Calculated properties

orthorhombic Y5Au2Si2 [Cmce], (001)-oriented surface by DFT-r2SCAN → work function Φ 2.98 eV